- α-cristobalite SiO2(101) with 4.9 single silanols per nm², band of the Mo-N stretch of N bonded to two C and Mo (one mode per cell) at the reacting site after the step O-H* + Mo(NtBu)2(NMe2)2 → O-Mo(NtBu)2(NMe2)* + HNMe2, 1.6 nm² cell: PBEsol (remark: not checked against measurements; the product may have lower forms; rough, from few k-points) in-plane IR intensity per cell (x + y) 26 km/mol
- H-terminated Si(100)-(2×1) (one H per dimer atom), band of the C-C stretch of CH3 bonded to C (the highest in wavenumber of 3 such; 3 modes per cell) at the reacting site after the step Si-H* + Hf(NEt2)4 → Si-Hf(NEt2)3* + HNEt2, 1.2 nm² per periodic cell: PBEsol (remark: not checked against measurements; the product may have lower forms; rough, from few k-points) in-plane IR intensity per cell (x + y) 65 km/mol
- Ru(0001) covered by a quarter monolayer of hcp-hollow O in a (2×2) structure, band of the rock of CH3 bonded to N (mixed with the antisymmetric deformation of CH3 bonded to N; the higher in wavenumber of 2 such; 4 modes per cell) at the reacting site after the step Ti(NMe2)4 → Ti(NMe2)3* + NMe2*, 1.0 nm² per periodic cell: PBEsol (remark: not checked against measurements; the product may have lower forms) IR band intensity per simulation cell (electric field along the surface normal) 12 km/mol
- amorphous InGaZnO4 with 6.9 OH/nm², band of the O-H stretch of hydrogen-bonded OH bonded to Ga and Hf (one mode per cell) at the reacting site after the step O-HfCl3* + H2O → O-HfCl2(OH)* + HCl (earlier: HfCl4 binds at O-H and loses Cl as HCl), 1.2 nm² per periodic cell: PBEsol (remark: not checked against measurements; one small patch, and a learned potential made the glass; other bonds also changed, which the equation doesn't show; the product may have lower forms; rough, from few k-points) in-plane IR intensity per cell (x + y) 1800 km/mol
- β-Si3N4(0001) with 6.0 NH2 and 6.0 NH per nm², band of the scissor of NH2 bonded to Hf and Si (2 modes per cell) at the reacting site after the step N-H* + N-HfCl3* → (N)2HfCl2* + HCl (earlier: HfCl4 binds at N-H and loses Cl as HCl), 1.5 nm² cell: PBEsol (remark: not checked against measurements; another conformer than in r2SCAN+rVV10; the product may have lower forms) IR band intensity per simulation cell (electric field along the surface normal) 20 km/mol
- hydroxylated α-Al2O3(0001), with 15.3 bridging OH per nm², band of the bend of OH bonded to Mo (one mode per cell) at the reacting site after the step O-MoCl4* + H2O → O-MoCl3(OH)* + HCl (earlier: MoCl5 binds at O-H and loses Cl as HCl), 1.4 nm² cell: rev-vdW-DF2 (remark: not checked against measurements; the product may have lower forms) IR band intensity per simulation cell (electric field along the surface normal) 36 km/mol
- bare Mo(110), band of the C-C stretch of CH3 bonded to C (mixed with the rock of CH2 bonded to C and Ru; the higher in wavenumber of 2 such; one mode per cell) at the reacting site after the step Ru(dmbd)(CO)3 → Ru(dmbd)(CO)2* + CO* (dmbd = 2,3-dimethylbutadiene), 1.1 nm² cell: r²SCAN+rVV10 (remark: not checked against measurements; the product may have lower forms) IR band intensity per simulation cell (electric field along the surface normal) 0.0 km/mol
- hydroxylated monoclinic HfO2(-111), with 2.3 terminal OH and 2.3 bridging OH per nm², band of the bend of OH bonded to Hf and Zr (the higher in wavenumber of 2 such; one mode per cell) at the reacting site after the step O-H* + ZrCl4 → O-ZrCl3* + HCl, 1.3 nm² cell: r²SCAN+rVV10 (remark: not checked against measurements; the product may have lower forms) IR band intensity per simulation cell (electric field along the surface normal) 68 km/mol
- bare Ir(111), band of the antisymmetric deformation of CH3 bonded to Ir (mixed with the antisymmetric deformation of CH3 bonded to Ga; 2 modes per cell) at the reacting site after the step GaMe3 → GaMe2* + Me*, 1.0 nm² cell: rev-vdW-DF2 (remark: not checked against measurements; the product may have lower forms) IR band intensity per simulation cell (electric field along the surface normal) 0.2 km/mol